Calculated properties

In2TeSe4 (space group I4/m)
functional: r²SCAN+rVV10
frequency of the lowest Γ-point optical mode: 52 cm^-1
highest optical phonon frequency for q → 0 including the nonanalytic term: 244 cm^-1

Cs2SiSb2 (space group Ibam)
functional: r²SCAN+rVV10
frequency of the lowest Γ-point optical mode: 38 cm^-1
highest optical phonon frequency for q → 0 including the nonanalytic term: 362 cm^-1

hexagonal Li3Pb2Sr (space group P6/mmm)
functional: GGA-PBEsol
frequency of the lowest Γ-point optical mode: 51 cm^-1
maximum zone-center phonon frequency without the nonanalytic correction: 334 cm^-1
frequency ω for in-phase motion of strontium and its periodic copies: 81 cm^-1

cubic RuZn3 (space group Pm-3m)
functional: r²SCAN
frequency of the lowest Γ-point optical mode: 162 cm^-1
maximum zone-center phonon frequency without the nonanalytic correction: 234 cm^-1

hexagonal Tl3BO3 (thallium(I) orthoborate) (space group P63/m)
functional: r²SCAN+rVV10
frequency of the lowest Γ-point optical mode: 21 cm^-1
highest optical phonon frequency for q → 0 including the nonanalytic term: 1241 cm^-1

BaGeP2S6 (space group P21)
functional: r²SCAN+rVV10
frequency of the lowest Γ-point optical mode: 49 cm^-1
highest optical phonon frequency for q → 0 including the nonanalytic term: 661 cm^-1
smallest principal static dielectric constant: 8.32

tetragonal Ga2Se4Te (space group I4/m)
functional: r²SCAN+rVV10
frequency of the lowest Γ-point optical mode: 84 cm^-1
highest optical phonon frequency for q → 0 including the nonanalytic term: 289 cm^-1

orthorhombic SnBr2 (stannous bromide) (space group Pnma)
functional: r²SCAN+rVV10
frequency of the lowest Γ-point optical mode: 17 cm^-1
highest optical phonon frequency for q → 0 including the nonanalytic term: 184 cm^-1
average frequency ω_avg of the polar lattice vibrations: 44 cm^-1

HP-bismuth trioxide
functional: r²SCAN+rVV10
frequency of the lowest Γ-point optical mode: 34 cm^-1
highest optical phonon frequency for q → 0 including the nonanalytic term: 616 cm^-1

tetragonal HfRaS2Se (space group I4/mcm)
functional: r²SCAN+rVV10
frequency of the lowest Γ-point optical mode: 47 cm^-1
highest optical phonon frequency for q → 0 including the nonanalytic term: 407 cm^-1
average frequency ω_avg of the polar lattice vibrations: 79 cm^-1

alpha-ZrNI (space group Pmmn)
functional: r²SCAN+D4
frequency of the lowest Γ-point optical mode: 38 cm^-1
highest optical phonon frequency for q → 0 including the nonanalytic term: 665 cm^-1

monoclinic MgIn2Se4 (magnesium indium selenide) (space group P21/m)
functional: r²SCAN+rVV10
frequency of the lowest Γ-point optical mode: 30 cm^-1
highest optical phonon frequency for q → 0 including the nonanalytic term: 321 cm^-1

trigonal Ba2H3I (space group P-3m1)
functional: r²SCAN+rVV10
frequency of the lowest Γ-point optical mode: 70 cm^-1
highest optical phonon frequency for q → 0 including the nonanalytic term: 972 cm^-1
average frequency ω_avg of the polar lattice vibrations: 151 cm^-1

monoclinic RbBr3 (rubidium tribromide) (space group P2/m)
functional: r²SCAN+rVV10
frequency of the lowest Γ-point optical mode: -61 cm^-1
highest optical phonon frequency for q → 0 including the nonanalytic term: 212 cm^-1

orthorhombic TlPbI3 (thallium lead iodide) (space group Cmcm)
functional: r²SCAN+rVV10
frequency of the lowest Γ-point optical mode: 14 cm^-1
highest optical phonon frequency for q → 0 including the nonanalytic term: 119 cm^-1
average frequency ω_avg of the polar lattice vibrations: 46 cm^-1

TlLu(SO4)2 (space group R-3)
functional: r²SCAN+rVV10
frequency of the lowest Γ-point optical mode: 50 cm^-1
highest optical phonon frequency for q → 0 including the nonanalytic term: 1275 cm^-1